According to r2SCAN, orthorhombic Y$_{4}$IrSn$_{3}$ (#25) has an Y 4d projected DOS at the Fermi level (states/eV per Y atom) of 0.75, an Ir 5d projected DOS at the Fermi level (states/eV per Ir atom) of 0.47, a Sn 5s projected DOS at the Fermi level (states/eV per Sn atom) of 0.016 and a Sn 5p projected DOS at the Fermi level (states/eV per Sn atom) of 0.40.
According to r2SCAN, rhombohedral Pt$_{6}$Zn$_{8}$Ga (#148) has a Pt 5d projected DOS at the Fermi level (states/eV per Pt atom) of 0.26, a Zn 3d projected DOS at the Fermi level (states/eV per Zn atom) of 0.012, a Ga 4s projected DOS at the Fermi level (states/eV per Ga atom) of 0.11 and a Ga 4p projected DOS at the Fermi level (states/eV per Ga atom) of 0.48.
According to r2SCAN, tetragonal sodium zinc antimonide (NaZnSb) (#129) has a Zn 3d projected DOS at the Fermi level (states/eV per Zn atom) of 0.005, a Sb 5s projected DOS at the Fermi level (states/eV per Sb atom) of 0.00 and a Sb 5p projected DOS at the Fermi level (states/eV per Sb atom) of 0.17.
At the r2SCAN level, triclinic Zr$_{13}$Fe$_{2}$ (#2) shows a Zr 4d projected DOS at the Fermi level (states/eV per Zr atom) of 0.97 and a Fe 3d projected DOS at the Fermi level (states/eV per Fe atom) of 0.63.
At the r2SCAN+rVV10 level, orthorhombic BaEuMgSb$_{2}$ (#36) shows a Ba 5d projected DOS at the Fermi level (states/eV per Ba atom) of 0.020, a Eu 5d projected DOS at the Fermi level (states/eV per Eu atom) of 0.020, a Eu 4f projected DOS at the Fermi level (states/eV per Eu atom) of 0.39, a Sb 5s projected DOS at the Fermi level (states/eV per Sb atom) of 0.00 and a Sb 5p projected DOS at the Fermi level (states/eV per Sb atom) of 0.017.
According to r2SCAN, tetragonal La$_{2}$Au$_{3}$Zn$_{4}$Ga (#115) has a La 5d projected DOS at the Fermi level (states/eV per La atom) of 1.25, a La 4f projected DOS at the Fermi level (states/eV per La atom) of 0.13, an Au 5d projected DOS at the Fermi level (states/eV per Au atom) of 0.081, a Zn 3d projected DOS at the Fermi level (states/eV per Zn atom) of 0.010, a Ga 4s projected DOS at the Fermi level (states/eV per Ga atom) of 0.048 and a Ga 4p projected DOS at the Fermi level (states/eV per Ga atom) of 0.54.
At the r2SCAN level, hexagonal LaCo$_{4}$Ga (#191) shows a La 5d projected DOS at the Fermi level (states/eV per La atom) of 0.52, a La 4f projected DOS at the Fermi level (states/eV per La atom) of 0.073, a Co 3d projected DOS at the Fermi level (states/eV per Co atom) of 0.71, a Ga 4s projected DOS at the Fermi level (states/eV per Ga atom) of 0.037 and a Ga 4p projected DOS at the Fermi level (states/eV per Ga atom) of 0.40.
At the r2SCAN level, Y4MgZn (P4/mmm) shows an Y 4d projected DOS at the Fermi level (states/eV per Y atom) of 0.95 and a Zn 3d projected DOS at the Fermi level (states/eV per Zn atom) of 0.012.
According to r2SCAN, orthorhombic Ba$_{4}$Cu$_{3}$Ag (#25) has a Ba 5d projected DOS at the Fermi level (states/eV per Ba atom) of 0.97, a Cu 3d projected DOS at the Fermi level (states/eV per Cu atom) of 0.057 and an Ag 4d projected DOS at the Fermi level (states/eV per Ag atom) of 0.032.
According to r2SCAN+rVV10, monoclinic Y$_{4}$AsPTe$_{2}$ (#10) has an Y 4d projected DOS at the Fermi level (states/eV per Y atom) of 0.64, an As 4s projected DOS at the Fermi level (states/eV per As atom) of 0.004, an As 4p projected DOS at the Fermi level (states/eV per As atom) of 0.073, a P 3p projected DOS at the Fermi level (states/eV per P atom) of 0.064, a Te 5s projected DOS at the Fermi level (states/eV per Te atom) of 0.004 and a Te 5p projected DOS at the Fermi level (states/eV per Te atom) of 0.090.
According to r2SCAN+rVV10, hexagonal MnNb$_{3}$Te$_{6}$ (#182) has a Mn 3d projected DOS at the Fermi level (states/eV per Mn atom) of 0.17, a Nb 4d projected DOS at the Fermi level (states/eV per Nb atom) of 1.05, a Te 5s projected DOS at the Fermi level (states/eV per Te atom) of 0.013 and a Te 5p projected DOS at the Fermi level (states/eV per Te atom) of 0.15.
At the r2SCAN level, orthorhombic ZrCuGe (#62) shows a Zr 4d projected DOS at the Fermi level (states/eV per Zr atom) of 0.86, a Cu 3d projected DOS at the Fermi level (states/eV per Cu atom) of 0.10, a Ge 4s projected DOS at the Fermi level (states/eV per Ge atom) of 0.008 and a Ge 4p projected DOS at the Fermi level (states/eV per Ge atom) of 0.11.
At the r2SCAN level, Rh3Te2 (P21/m) shows a Rh 4d projected DOS at the Fermi level (states/eV per Rh atom) of 0.41, a Te 5s projected DOS at the Fermi level (states/eV per Te atom) of 0.022 and a Te 5p projected DOS at the Fermi level (states/eV per Te atom) of 0.26.
According to r2SCAN+rVV10, rhombohedral Na$_{5}$Ce$_{3}$Te$_{8}$ (#166) has a Ce 5d projected DOS at the Fermi level (states/eV per Ce atom) of 0.003, a Ce 4f projected DOS at the Fermi level (states/eV per Ce atom) of 3.71, a Te 5s projected DOS at the Fermi level (states/eV per Te atom) of 0.00 and a Te 5p projected DOS at the Fermi level (states/eV per Te atom) of 0.005.
At the r2SCAN level, orthorhombic LaCu$_{6}$Ga$_{6}$ (#71) shows a La 5d projected DOS at the Fermi level (states/eV per La atom) of 0.46, a La 4f projected DOS at the Fermi level (states/eV per La atom) of 0.075, a Cu 3d projected DOS at the Fermi level (states/eV per Cu atom) of 0.080, a Ga 4s projected DOS at the Fermi level (states/eV per Ga atom) of 0.043 and a Ga 4p projected DOS at the Fermi level (states/eV per Ga atom) of 0.22.
At the r2SCAN level, hexagonal Zn$_{2}$GaAl$_{3}$ (#194) shows a Zn 3d projected DOS at the Fermi level (states/eV per Zn atom) of 0.012, a Ga 4s projected DOS at the Fermi level (states/eV per Ga atom) of 0.11, a Ga 4p projected DOS at the Fermi level (states/eV per Ga atom) of 0.25 and an Al 3p projected DOS at the Fermi level (states/eV per Al atom) of 0.24.
According to r2SCAN+rVV10, tetragonal CaCoSi (#129) has a Ca 3d projected DOS at the Fermi level (states/eV per Ca atom) of 0.47, a Co 3d projected DOS at the Fermi level (states/eV per Co atom) of 0.44 and a Si 3p projected DOS at the Fermi level (states/eV per Si atom) of 0.27.
According to r2SCAN, orthorhombic WRhB (#63) has a W 5d projected DOS at the Fermi level (states/eV per W atom) of 0.67, a Rh 4d projected DOS at the Fermi level (states/eV per Rh atom) of 0.85 and a B 2p projected DOS at the Fermi level (states/eV per B atom) of 0.077.
At the r2SCAN level, cubic CaScIn$_{2}$ (#225) shows a Ca 3d projected DOS at the Fermi level (states/eV per Ca atom) of 0.35, a Sc 3d projected DOS at the Fermi level (states/eV per Sc atom) of 0.95, an In 5s projected DOS at the Fermi level (states/eV per In atom) of 0.028 and an In 5p projected DOS at the Fermi level (states/eV per In atom) of 0.29.
According to r2SCAN, orthorhombic Ho$_{3}$Tl$_{5}$ (#63) has a Ho 5d projected DOS at the Fermi level (states/eV per Ho atom) of 0.70, a Tl 6s projected DOS at the Fermi level (states/eV per Tl atom) of 0.037 and a Tl 6p projected DOS at the Fermi level (states/eV per Tl atom) of 0.28.
At the r2SCAN level, orthorhombic CoNiGe$_{2}$ (#26) shows a Co 3d projected DOS at the Fermi level (states/eV per Co atom) of 0.41, a Ni 3d projected DOS at the Fermi level (states/eV per Ni atom) of 0.20, a Ge 4s projected DOS at the Fermi level (states/eV per Ge atom) of 0.020 and a Ge 4p projected DOS at the Fermi level (states/eV per Ge atom) of 0.12.
At the r2SCAN+rVV10 level, monoclinic La$_{6}$Sb$_{5}$Te (#12) shows a La 5d projected DOS at the Fermi level (states/eV per La atom) of 0.35, a La 4f projected DOS at the Fermi level (states/eV per La atom) of 0.045, a Sb 5s projected DOS at the Fermi level (states/eV per Sb atom) of 0.001, a Sb 5p projected DOS at the Fermi level (states/eV per Sb atom) of 0.061, a Te 5s projected DOS at the Fermi level (states/eV per Te atom) of 0.001 and a Te 5p projected DOS at the Fermi level (states/eV per Te atom) of 0.037.
According to r2SCAN, orthorhombic PtSn (#62) has a Pt 5d projected DOS at the Fermi level (states/eV per Pt atom) of 0.16, a Sn 5s projected DOS at the Fermi level (states/eV per Sn atom) of 0.072 and a Sn 5p projected DOS at the Fermi level (states/eV per Sn atom) of 0.17.
At the r2SCAN level, monoclinic La$_{2}$YC$_{6}$ (#12) shows a La 5d projected DOS at the Fermi level (states/eV per La atom) of 0.50, a La 4f projected DOS at the Fermi level (states/eV per La atom) of 0.12, an Y 4d projected DOS at the Fermi level (states/eV per Y atom) of 0.45 and a C 2p projected DOS at the Fermi level (states/eV per C atom) of 0.16.